First-principles data

structurally distorted (100)-oriented cubic TaN with a bare surface, W atom (bonded to 4 N, and to N of the surface) of intact adsorbed W(NtBu)2(NMe2)2, adsorbed at an areal density of 0.65/nm² / r²SCAN on r²SCAN+rVV10 geometries (remark: the thin slab distorts; the surface is metastable, as it has a lower form; at best metastable, as a reacted form is lower; a bond of the surface opens) / ground-state Bader charge of W 2.27 e / atoms-in-molecules (AIM) charge on W with the core vacancy present and its charge counted 1.82 e / adsorbate Bader electron gain in the core-hole state (overstates charge transfer) 1.13
tungstenite (WS2) (P63/mmc, no. 194), N–Nb defect pair (N_S–Nb_W), 2H phase, at the experimental lattice parameters, q = 0 / DFT-r2SCAN / average partial charge from Bader analysis of 2 tungsten atoms 2.4 Å away from the defect center 1.53 e / Bader charge on a single S atom at 2.4 Å from the defect centre -0.71 e / average partial charge from Bader analysis of 2 sulfur atoms 2.7 Å away from the defect center -0.73 e / average partial charge from Bader analysis of 2 sulfur atoms 3.2 Å away from the defect center -0.74 e / average partial charge from Bader analysis of 2 tungsten atoms 3.4 Å away from the defect center 1.37 e / average partial charge from Bader analysis of 2 sulfur atoms 3.4 Å away from the defect center -0.70 e
bare W(110) slab, surface W atom (bonded to H and 10 W, and to 2 C of the adsorbate; 0.1 Å above the adsorbate-free surface's top heavy atom) beside the adsorbed product of the step Et* → CH2=CH2* + H* (earlier: Et is adsorbed alone), adsorbed at an areal density of 0.88/nm² / r²SCAN on r²SCAN+rVV10 geometries (remark: the product may have lower forms) / ground-state Bader charge of W 0.46 e / atoms-in-molecules (AIM) charge on W with the core vacancy present and its charge counted -0.12 e
2H-WSe2 (P63/mmc), N on Se's site next to Re on W's site, 2H polytype, at the measured lattice, charge 0, atom: W with 1 N at 2.02 Å and 5 Se at 2.54 to 2.55 Å, 2.0 Å from the defect / DFT-r2SCAN / ground-state Bader charge of W 1.34 e / shift in the QTAIM atomic charge of W from its value in the defect-free crystal 0.24 e